Simulation summary

- the aqueous conversion of [Ni(HO2)(H2O2)(O2)(H2O)3] (octahedral, quartet, ligand bound by 2 O and 1 OH, protonated at O ×2 and coordinated O) to [Ni(HO2)(H2O2)(O2)(H2O)2] (octahedral, doublet, ligand bound by 3 O and 1 OH, protonated at O ×2 and coordinated O), balanced by liquid water; ligand, in any protonation state: peroxide: LC-ωPBE-D3(BJ)/SMD//B3LYP-D4 with no outer waters (remark: not checked against measurements; a ligand is largely a radical, so the oxidation state is only formal) standard ΔG at 25 °C 16.1 kJ mol⁻¹
- aqueous conversion of [Ca(C2H7O7P2)(H2O)5]⁺ (distorted pentagonal bipyramidal, singlet, ligand bound by 2 phosphoryl O, protonated at alcohol O and phosphoryl O ×3) to [Ca(C2H7O7P2)(H2O)6]⁺ (capped trigonal prismatic, singlet, ligand bound by 1 phosphoryl O, protonated at alcohol O and phosphoryl O ×3), balanced by liquid water; ligand, in any protonation state: 1-hydroxyethane-1,1-diphosphonate: LC-ωPBE-D3(BJ)/SMD//B3LYP-D4 with no outer waters (remark: not checked against measurements) standard ΔG at 25 °C 14.8 kJ mol⁻¹